GGA-PBE gives TaRuO4 (Cmmm) (remark: doubtful: it includes the strain energy of another functional's geometry) a formation energy of -1.9 eV per atom.
GGA-PBEsol predicts that BaSrZrTiO6 (I-4, tetragonal) has a formation energy of -3.3 eV per atom.